According to LC-ωPBE-D3(BJ)/SMD//B3LYP-D4, the aqueous cleavage of the Ti-N bond of Ti(OOH)(OH)2-NHTi(OH)3 (a cluster model of titanium nitride in peroxide) by acid hydrolysis with H3O⁺ (3 additional explicit water molecules, 1 M etchant, hydrolysis) (remark: this method missed its lab check; the change with temperature is unreliable; the metal has fewer neighbors than in many solids, so may react far more easily than its film; the metal may hold too few waters; ωB97M-V's barriers on metals are below measured ones; forms with a further bridge, which can be much lower, were left out) has a log10 of the Eyring rate constant per bond (s⁻¹) at 80 °C and 1 M etchant of 6.6 and a log10 of the Eyring rate constant per bond (s⁻¹) at 160 °C and 1 M etchant of 5.8.

At the HSE06-D3(BJ)//r²SCAN+rVV10 level, the etch step (*O)SiF3 + COF2(g) → *OCOF + SiF4(g) (COF2 breaking the last Si-O back bond; once the site has reacted with 2 HF) on α-cristobalite SiO2(101) with 4.9 single silanols per nm² (1.63 nm² cell) (remark: r2SCAN+rVV10 missed its lab check on barriers) shows an activation energy from the adsorbed state of 2.63 eV, a barrier height relative to the separated reactants of 2.31 eV, a reverse barrier from the adsorbed products of 2.73 eV and an overall barrier height (greatest energy of any state above any preceding one, desorption steps included) of 2.63 eV.

According to transition-state theory on r²SCAN+rVV10, the reaction MoOF3* + H2 → MoHF3(OH)* on O-MoOF₃*-bearing amorphous TiO₂ surface with 4.1 OH per nm², made by O-H* + MoOF₄ → O-MoOF₃* + HF (A = 1.46 nm², P = 10 Pa) (remark: not checked against measurements; one patch of a glass that a learned potential made; the reference surface relaxed to a lower form; with estimated vibrations) has a log10 A (s⁻¹), reaction from the adsorbed state, 250 °C of 11.2 and a log10 of the forward rate constant from the adsorbed state (s⁻¹) at 250 °C of -5.3.

According to DD-r²SCAN, a missing O atom complexed with Zr on the Hf site in monoclinic hafnium dioxide (P2₁/c, #14) (O site, CN = 3 (Hf), d_avg = 2.08 Å, M = 1 μB (q = +1), 0 μB (q = 0), metastable at q = 0) (remark: such values missed their lab check) has an emission FWHM at 0 K for electron capture in charge state +1 of 0.47 eV.

According to rev-vdW-DF2, *CHNH₂ → *CHNH + *H on NbSi₂(10-12) (Si-terminated) (remark: this method missed its lab check; the surface itself rearranges) has an activation barrier relative to the adsorbed reactant of 0.99 eV.

According to RPBE//rev-vdW-DF2, the reaction B2* → 2 B* on Si-terminated tetragonal MoSi2(112) (remark: the surface itself rearranges; the barrier may be far too high, as the path may not begin at the reactant's lowest pose; only an estimate, as no saddle converged) has an activation barrier relative to the adsorbed reactant of 0.98 eV.

At the r²SCAN+rVV10 level, ZrO₂:Y (Pca2₁, 6.25% cation-site substitution, 1.56% of O sites vacant for charge balance) (polar-phase (001) in-plane lattice, ε_∥ = 0%, this phase in its lowest-energy epitaxial orientation, single quasirandom Zr₃₀Y₂O₆₃ supercell) shows an effective number of nearest neighbors of Y of 6.4, a mean bond length at Y sites of 2.261 Å, an effective number of nearest neighbors of Zr of 6.6, a mean bond length at Zr sites of 2.144 Å, an effective number of nearest neighbors of O of 3.4 and a mean bond length at O sites of 2.148 Å.

According to r²SCAN+rVV10, a gain peak (mostly the Ge-H stretch of GeH bonded to Ge and two Si) in the infrared difference spectrum (after less before, reacting groups only, field normal to the surface, 20 cm-1 line width) of the step SnH4(g) → SnH3* + H* (at the two atoms of one dimer (bare Ge and bare Ge)) on Si(001)-(2×1) surface terminated with hydrogen except at the reaction site (computational cell 2.4 nm² in area) (remark: not checked against measurements; this method's intensities are noisy on Si and Ge, and weak ones by twofold or more; the product may have lower forms) has an infrared intensity per cell of a single line as high as the gain peak of 20 km/mol.

At the r²SCAN on r²SCAN+rVV10 geometries level, a Mo atom (in C8H22MoN4; bonded to H and 4 N, and to 2 W of the surface) of reacted Mo(NMe2)4 (split into C8H22MoN4 (on W) and 2 × H (on W)) on clean W(110) surface (0.88 nm⁻² coverage) (remark: other products may be lower) shows a Mo Bader charge (ground state) of 1.34 e, a Bader charge on core-ionised Mo, counting the hole's positive charge of 0.88 e and an extra electrons in the adsorbate's Bader volumes with the core hole relative to the ground state (overestimate of charge transfer) of 1.20.

According to DLPNO-CCSD(T)/CBS//B3LYP-D4 plus ωB97M-V/SMD solvation, the GeH₂(GeH₃)-GeH₃ + H₂O₂ reaction in water (Ge–Ge bond oxidation, Ge cluster model) (single-step oxidation in 1 M etchant, 3 extra water molecules treated explicitly) (remark: this method missed its lab check) has a Gibbs free energy of association of the separated reactants into the reactant complex at 25 °C of 31.6 kJ mol⁻¹, a Gibbs energy of the transition state relative to the separated reactants (2 Ge-O bonds form, Ge-Ge breaks, O-O breaks and 4 H transfers, 25 °C) of 159.8 kJ/mol and a Gibbs free energy of the product complex relative to the separated reactants at 25 °C of -328.4 kJ mol⁻¹.

According to CCSD(T)//PBE0-D3(BJ), the gas-phase reaction cyclo[CH(CH2CH3)CH2CH2CH2CH2CH2] → cyclo[CH(CH2CH3)CH2CH2CH2CHCH] + H2 (remark: not checked against measurements) has a heat of reaction, ΔH, at 298 K of 120.3 kJ mol⁻¹.

At the HSE06 level, an O vacancy near the interface of orthorhombic Hf₀.₅Zr₀.₅O₂(100) on amorphous SiO₂ (1.8 Å into the orthorhombic Hf0.5Zr0.5O2 from interface 1, total charge 0, reaction: the O vacancy + H2 → 2 H on its cations) (remark: one path at one site in one model; an end point may not be fully relaxed; not checked against measurements) shows an IS energy referenced to the separated reactants, neutral site and gas-phase H₂ of 0.11 eV.

At the ωB97M-V//PBE0-D3(BJ) level, the gas-phase reaction Sb(NCO)3 → Sb(NCO)2 + NCO (remark: not checked against measurements) shows an enthalpy of bond dissociation at 298 K of 326.8 kJ mol⁻¹, a ΔG (298 K, 1 bar) of 279 kJ mol⁻¹, a ΔG (500 K, 1 bar) of 245 kJ mol⁻¹ and a ΔG (700 K, 1 bar) of 212 kJ mol⁻¹.

At the PBE0-D3(BJ)//ωB97X-D3(BJ) level, the silylation channel of the gas-phase MoBr₄ + SiH₄ reaction leading to Mo(SiH₃)Br₃ + HBr (remark: not checked against measurements) shows a ΔH‡(298 K) relative to separated reactants on the triplet surface of 104.7 kJ mol⁻¹.

According to PBEsol ΔSCF on r²SCAN+rVV10 geometries, a surface Mo atom (bonded to 10 Mo, and to C and Zn of the adsorbate; 0.2 Å above the adsorbate-free surface's top heavy atom) beside intact adsorbed ZnEt2 on clean Mo(110) surface (0.89 nm⁻² coverage) (remark: its lab check passed, but had no case like this; at best metastable, as a reacted form is lower) has a BE(Mo 3d5/2) relative to the Fermi edge with single-line experimental calibration of 227.73 eV and a XPS chemical shift of Mo 3d5/2 from the substrate component of -0.16 eV.

At the r²SCAN+rVV10 level, Zn/V co-doped rocksalt AlN with 8.33% Zn and 4.17% V on the cation sites (zero external stress, random alloy modelled by one Al₄₂Zn₄V₂N₄₈ SQS) shows a volume per cation site of 16.82 Å^3.

At the r2SCAN level, aluminum arsenide (F-43m, #216) (stretched along [110], otherwise unconstrained) shows a lateral strain ε_lat parallel to [001] at 1% axial extension of -0.5 %, a lateral strain ε_lat parallel to [001] at 2.5% axial extension of -1.2 %, a lateral strain ε_lat parallel to [001] at 5% axial extension of -2.4 %, a lateral strain ε_lat parallel to [001] at 7.5% axial extension of -3.8 %, a lateral strain ε_lat parallel to [001] at 10% axial extension of -5.1 % and a lateral strain ε_lat parallel to [001] at 12.5% axial extension of -6.6 %.

At the r²SCAN+rVV10 level, amorphous InGaZnO₄ with 7.7 HBr nm⁻² adsorbed on the clean surface (periodic surface cell, 1.16 nm² in area) (remark: a rebuilt layer, which a real surface needn't reach; from a provisional projection; one patch of a glass that a learned potential made) shows a mean ICOHP of the intact back bonds to Ga, In, Zn before the modification (surface O bonded to 1 H of the added atoms) of -4.97 eV and a mean ICOHP of the intact back bonds to Ga, In, Zn after the modification (surface O bonded to 1 H of the added atoms) of -3.92 eV.

At the ωB97M(2)//PBE0-D3(BJ) level, the gas-phase reaction Si(OMe)3(iPr-amd) → Si(OMe)3 + iPr-amd (iPr-amd: N,N'-diisopropylacetamidinato) (remark: not checked against measurements) shows an enthalpy of bond dissociation at 298 K of 430.9 kJ mol⁻¹.

At the r²SCAN+rVV10 level, the reaction OH(surface) + HCl(g) → Cl(surface) + H2O(g) on hydroxylated bixbyite Y₂O₃(111) [3.1 bridging OH nm⁻², 3.1 OH nm⁻² → Cl] (periodic surface cell, 1.94 nm² in area) (remark: not checked against measurements) shows a mean reaction energy between zero coverage and this coverage of -0.73 eV and a mean ΔE_rxn from 2.1 nm⁻² up to this coverage of -0.35 eV.

According to RPBE, copper (Fm-3m, #225) ([100] tensile test at a constant confining pressure of 4 GPa, other stresses relaxed, stress and strain measured from the hydrostatically compressed state) (remark: not checked against measurements; in r2SCAN an instability sets in before the peak) has an ideal tensile strength σ_ideal at the first Cauchy stress maximum of 25.8 GPa and an engineering tensile strain at peak stress of 37.5 %.

According to r2SCAN, an O atom (bonded to 4 Zn at 1.98 to 2.20 Å) in a-InZnO (In:Zn = 1:3) (sample 1, generated by quenching, no defect introduced) (remark: such values missed their lab check; a learned potential made the glass) has an oxygen-17 quadrupolar coupling C_Q of -2.26 MHz and a quadrupole asymmetry parameter η of 0.54.

At the r2SCAN level, the Σ67 (337)[1-10] symmetric tilt grain boundary in rock-salt ZrN (remark: not checked against measurements; a lower structure may exist; may depend on the cell's size) shows a work of separation into two free surfaces of 2.64 J/m².

According to r²SCAN on PBEsol geometries, indium replacing rhodium at the 60-degree (1/2)⟨110⟩ dislocation in metallic rhodium (Fm-3m, #225) (1/2⟨110⟩(111) slip system, dislocation line along ⟨110⟩, one defect every 8.0 Å along the dislocation) (remark: this method missed its lab check in other metals) has a segregation energy to the dislocation, sign chosen so that positive means attraction of 0.67 eV.